Calculated properties

According to DFT (r2SCAN), Co₃AlB (space group Pm3̄m) has a shear modulus of 116 GPa and a Young's modulus of 293 GPa.
According to r²SCAN+rVV10, YSi (space group I4₁/amd) has a shear modulus of 60 GPa and a Young's modulus of 147 GPa.
According to r²SCAN+rVV10, Mg₂SI₂ (space group P3̄m1) has a shear modulus of 16 GPa and a Young's modulus of 41 GPa.
According to r²SCAN+rVV10, RbGa₃Te₄ (space group Cm) has a shear modulus of 9 GPa and a Young's modulus of 24 GPa.
According to DFT (r2SCAN), FeBeSi (space group I4mm) has a shear modulus of 189 GPa and a Young's modulus of 440 GPa.
At the DFT (r2SCAN) level, YNi₁₅Sb₄ (space group P4/m) shows a shear modulus of 72 GPa and a Young's modulus of 190 GPa.
According to DFT (r2SCAN), Na₆CrO₄(O₂)₂ (space group P2₁/c) has a shear modulus of 17 GPa and a Young's modulus of 45 GPa.
At the DFT (r2SCAN) level, Zr₃Re₅Co (space group R3̄) shows a shear modulus of 65 GPa and a Young's modulus of 178 GPa.
According to r²SCAN+U+rVV10, GaVO₄ (space group Cmcm) has a shear modulus of 64 GPa and a Young's modulus of 163 GPa.
At the DFT (r2SCAN) level, CsThIr₄Ge₄ (space group P4/mmm) shows a shear modulus of 44 GPa and a Young's modulus of 108 GPa.
According to r²SCAN+rVV10, SrSiO3 (space group P212121) has a shear modulus of 39 GPa and a Young's modulus of 98 GPa.
At the DFT (r2SCAN) level, Re₅CN (space group P6̄m2) shows a shear modulus of 245 GPa and a Young's modulus of 614 GPa.